HfAuIn [Cmcm], Cu substituting for Au, 1 in 10 by GGA-PBEsol -> substitution energy 0.87 eV
Al<sub>6</sub>Fe [Cmcm], silicon at the aluminum position (Si<sub>Al</sub>) (site 1 of 3), 1 in 24 by r2SCAN-L -> density of states within about 0.4 eV of the Fermi level 0.329 states/eV per atom
Al<sub>8</sub>Ni [I4/mmm] by r2SCAN meta-GGA -> lattice constant a 8.317 Å, lattice constant c 3.905 Å
W<sub>3</sub>TaS<sub>5</sub>Se<sub>3</sub> [Pm], neutral missing sulfur atom (v<sub>S</sub>) (site 5 of 5), 24-atom cell by r2SCAN+D3(BJ) -> mean outward shift of the defect site's first shell of neighbours -0.092 Å, largest shift of a host atom 0.129 Å